First-principles data

PET-OMat-S (machine-learned potential) gives tetragonal Ge4 Ni1 Pd3 Pt4 (I-42m) a largest normal-mode wavenumber at the simulation cell's Brillouin-zone center of 277.4 cm-1.

sX-LDA gives TlGeI3 (Pnma) a computed band gap of 2.36 eV.

optB88-vdW predicts that orthorhombic ordered Ga$_{0.5}$In$_{0.5}$As(110) (Pmc2$_{1}$) (7.2 Å thin film) has an electron affinity (EA) of 4.03 eV.

r²SCAN gives $\mathrm{Ge_{Ga}}$ in trigonal Bi1 Ga1 O6 Te1 (P312) (1 of 6 replaced) a substitution energy E$_{sub}$ of 2.39 eV.

r2SCAN+rVV10 predicts that $\mathrm{V_{S}}$[0] (next to 3 W) in hexagonal Mo3 S4 Te4 W1 (P-6m2) (48-atom simulation cell) has a computed highest occupied to lowest unoccupied eigenvalue gap of 0.000 eV.

mBEEF gives orthorhombic S1 Se1 Zr1 (Pnma) (remark: doubtful: it includes the strain energy of another functional's geometry) a formation enthalpy of -1.39 eV/atom.

r²SCAN predicts that tetragonal Ge1 La3 N1(100) (P4/mbm) (10.5 Å thin film) has a density of states within about 0.2 eV of the Fermi energy of 0.806 states/eV per atom.

HSE06 predicts that Pd substituting for Rh (site 2 of 2) in RhSi3As2 (P1) (1 in 6) has a substitution energy E$_{sub}$ of 1.39 eV.

HSE06 predicts that orthorhombic Ga2 La1 Pd1 Si1(100) (Imm2) (12.5 Å thin film) has a work function Φ of 3.96 eV.

optB86b-vdW gives Co5Pt3Ni6 (P3m1) (remark: doubtful) a density of states within about 0.4 eV of the Fermi energy of 1.445 states/eV per atom, a spin polarisation near the Fermi level of -39.54 % and a max. atomic spin moment m$_{s}$ of 1.800 μ_B.

r²SCAN gives hexagonal Ge1 Zr2(10-10) (P-62m) (12.8 Å thin film) a density of states within about 0.2 eV of the Fermi energy of 0.804 states/eV per atom.

HSE06 gives a (101) film of ZrTiAg (about 10 Å thick) a density of states within about 0.2 eV of the Fermi energy of 0.755 states/eV per atom.

WC gives tetragonal Ba1 Ca4 Zn1 (P4/mmm) a density of states within about 0.4 eV of the Fermi energy of 1.191 states/eV per atom.

LDA gives tetragonal Bi2 In1 Y1(110) (P4/mmm) (8.8 Å thin film) (remark: doubtful: it includes the strain energy of another functional's geometry) an E$_{surf}$ of 0.64 J m-2.

PET-MAD-S 1.6 (machine-learned potential) gives 9R metallic lithium(0001) (14.9 Å thin film) an E$_{surf}$ of 0.52 J m-2.

r2SCAN+SOC gives cubic Al1 Cu1 Hf1 Ir1(110) (F-43m) (6.6 Å thin film) (remark: doubtful) a density of states within about 0.2 eV of the Fermi energy of 0.519 states/eV per atom.